Calculated properties

The F_C defect in cubic diamond (C) (net charge +1 e) was studied in HSE06 hybrid DFT (remark: from a small supercell, whose images affect the defect strongly), where its d(F–C) to the closest C atom equals 1.43 Å, its bond-stretching force constant k between F and its nearest C neighbor equals 7.1 eV/Å², its F–C distance (2nd to 4th nearest C atoms) equals 1.93 Å and its k_stretch(F–C) for the 2nd–4th closest C atoms to F equals 2.0 eV/Å². The Fᵢ defect in 3C-SiC (net charge +1 e) was studied in GGA-PBEsol (remark: from a small supercell, whose images affect the defect strongly), where its d(F–C) to the closest C atom equals 1.51 Å, its d(F–Si) to the closest Si atom equals 1.66 Å, its distance between F and its 2nd closest neighboring C atom equals 2.28 Å and its 2nd to 3rd shortest F–Si interatomic distance equals 2.37 Å.